Calculated properties

formula	space group	theory	stabilisation energy of the lowest-energy order found (collinear or non-collinear) with respect to the candidate's own magnetic order [meV per magnetic atom]	stabilisation energy of non-collinear magnetic order at fixed crystal structure [meV per magnetic atom]	spin-spin angle θ_ij of the nearest noncollinear pair [deg]	E(lowest collinear) − E(noncollinear) [meV per magnetic atom]	energy gain of the most stable spin configuration, collinear or otherwise, over ferromagnetic alignment [meV per magnetic atom]	magnetisation with non-collinear order allowed [T]
Zn2Fe2O5 (zinc iron oxide)	P6_3/mmc	r2SCAN+U	16.1	16.9	120	15.4	165	0.00